{"compound": "freestanding (111)-oriented nonpolar Pbcn Hf0.5Zr0.5O2 thin film with a thickness of 5 cation layers", "system": "indexed on a 4.9 × 5.7 × 5.2 Å cell, Hf and Zr in alternate planes, with 2 × (O replaced by 2 F) on each face per 48 Å² cell", "method": "one-shot HSE06 on r²SCAN+rVV10 orbitals and geometries", "remark": "not checked against measurements; the bare film is only metastable", "E(products) − E(reactants) per O replaced by 2 F when the clean slab reacts with HF and liberates H2O [eV]": -2.348, "ionization energy shift with respect to the bare film (referenced to the bulk band edge, average of both faces) [eV]": 1.40}
{"compound": "a free-standing (100) film of 6 cation layers cut from polar orthorhombic (Pca21) ZrO2", "system": "polar axis c, with 1 H2O taken up on each face per 26 Å² cell", "method": "one-shot HSE06 on r²SCAN+rVV10 orbitals and geometries", "remark": "the same calculation in r2SCAN+rVV10 missed its lab check; the bare film is only metastable", "E_ads per H2O on the clean slab (negative if exothermic) [eV]": -1.615}
{"compound": "a free-standing (001) film of 2 cation layers cut from polar orthorhombic (Pca21) HfO2", "system": "polar axis c, 1×2 cell, with 1 × (O²⁻ added on the positive face and O²⁻ taken off on the negative face) per 52 Å² cell, faces named by its polarization as cut", "method": "HSE06 on r²SCAN+rVV10 geometries", "remark": "not checked against measurements; the film left that phase as it relaxed, and what it became depends on the search; rough, as the bare film leaves this phase", "energy of the modified slab minus that of the bare slab, per pair of charges added to the faces [eV]": -0.608}